Simulation summary

1. Ti4C (No. 221): LAK density of states within about 0.4 eV of the Fermi energy 1.363 states/eV per atom
2. Ti2NbV2Fe (C2/m), -4.5% biaxial strain in the (100) plane: HSE12s volume 14 Å3/atom
3. L12 TiPd3 (Pm-3m), +1.5% uniaxial strain along [111]: r2SCAN meta-GGA lowest zone-centre optic mode frequency (negative when imaginary) 126.9 1/cm
4. YNiGe2 (No. 166): OFR2 volume 17 Å3/atom